First-principles data

[r²SCAN + spin-orbit coupling] monoclinic lanthanum niobium oxide (LaNb₃O₉) (C2/m): valence spin splitting = 0.00 meV, valence spin splitting coefficient α = 0.00 eV Å, conduction spin splitting = 0.00 meV, conduction spin splitting coefficient α = 0.00 eV Å
[r²SCAN + spin-orbit coupling] monoclinic palladium phosphide (PdP₂) (C2/c): valence spin splitting = 0.00 meV, valence spin splitting coefficient α = 0.00 eV Å, conduction spin splitting = 0.00 meV, conduction spin splitting coefficient α = 0.00 eV Å
[r²SCAN + spin-orbit coupling] tetragonal CaBePF (P4/nmm): valence spin splitting = 0.00 meV, valence spin splitting coefficient α = 0.00 eV Å, conduction spin splitting = 0.00 meV, conduction spin splitting coefficient α = 0.00 eV Å
[r²SCAN + spin-orbit coupling] Rb2ZrS4 (Pbca): valence spin splitting = 0.00 meV, valence spin splitting coefficient α = 0.00 eV Å, conduction spin splitting = 0.00 meV, conduction spin splitting coefficient α = 0.00 eV Å
[r²SCAN + spin-orbit coupling] trigonal BaCu₂GeS₄ (P3₁21): valence spin splitting = 32 meV, valence spin splitting coefficient α = 0.30 eV Å, conduction spin splitting = 0.00 meV
[r²SCAN + spin-orbit coupling] monoclinic intermetallic RbK₃Ag₂Bi₂ (Pm): valence spin splitting = 28 meV, conduction spin splitting = 0.00 meV, conduction spin splitting coefficient α = 0.18 eV Å
[r²SCAN + spin-orbit coupling] CsNa(NH2)2 (P3221): valence spin splitting = 0.00 meV, conduction spin splitting = 0.00 meV
[r²SCAN + spin-orbit coupling] triclinic Ti₂ON₂ (P1): valence spin splitting = 8 meV, conduction spin splitting = 0.00 meV